Computed values

Fe2NiIr (space group Pmmm) was studied in DFT-r2SCAN, where its imaginary part of the interband dielectric function at 0.5 eV equals 53, its imaginary part of the interband dielectric function at 0.75 eV equals 30, its imaginary part of the interband dielectric function at 1 eV equals 33, its imaginary part of the interband dielectric function at 1.25 eV equals 40, its imaginary part of the interband dielectric function at 1.5 eV equals 43 and its imaginary part of the interband dielectric function at 2 eV equals 46.
Within r²SCAN+rVV10, Fr2TlTaO4 (space group Imm2, orthorhombic) is found to have an enthalpy of formation of -2.22 eV per atom.
Within DFT-r2SCAN, K3(BF4)F2 (space group Cmc21, orthorhombic) is found to have an enthalpy of formation of -3.06 eV per atom.
Within DFT-HSE06, Cu2HgMnS4 (space group I-42m) is found to have a calculated E_gap of 0.00 eV.
Sc2Cu5Zn12 (space group R-3m, rhombohedral) was studied in DFT-r2SCAN, where its product of resistivity and electron mean free path along the least favourable axis equals 17.1 ×10⁻¹⁶ Ω m².
Within DFT-r2SCAN, CsGaHP3O10 (space group Pca21, orthorhombic) is found to have an n-type DOS effective mass of 0.51 m0, a NC (300 K) of 9.2e+18 cm^-3, a gap to the next-higher conduction band of 0.44 eV, a mh of 27 m0, a hole density-of-states effective mass of 14 m0 and a valence-band effective DOS at 300 K of 1.3e+21 cm^-3.
KCuMoCl6 (space group C2/c) was studied in r²SCAN+U+rVV10, where its number of electrons in occupied 3p states per K atom equals 6.0, its DOS-weighted average of E − E_VBM over occupied K 3p states equals -12.13 eV, its number of electrons in occupied 3d states per Cu atom equals 9.4, its DOS-weighted average of E − E_VBM over occupied Cu 3d states equals -2.24 eV, its number of electrons in occupied 4d states per Mo atom equals 4.5 and its DOS-weighted average of E − E_VBM over occupied Mo 4d states equals -2.70 eV.
La3Ag2Al9 (space group Immm, orthorhombic) was studied in DFT-r2SCAN, where its imaginary part of the interband dielectric function at 3 eV equals 15 and its imaginary part of the interband dielectric function at 5 eV equals 7.6.